Simulation summary

Formula	Symmetry	Theory	Result
CdO3Se	Pnma	r²SCAN+rVV10	mass density 5.94 g/cm³; ΔE vs. competing phases -69 meV atom⁻¹; E_coh 3.69 eV/atom
Ca2C3	C2/m	r²SCAN+rVV10	mass density 2.68 g/cm³; ΔE vs. competing phases -166 meV atom⁻¹; E_coh 5.81 eV/atom
O4Pd2Y	I41/a	r2SCAN meta-GGA	mass density 7.35 g/cm³; E_coh 5.19 eV/atom; density of states at the Fermi level 0.343 per eV per atom
CuLaZn2	Cmcm	DFT (PBE)	mass density 7.10 g/cm³; E_coh 2.80 eV/atom; density of states at the Fermi level 0.52 per eV per atom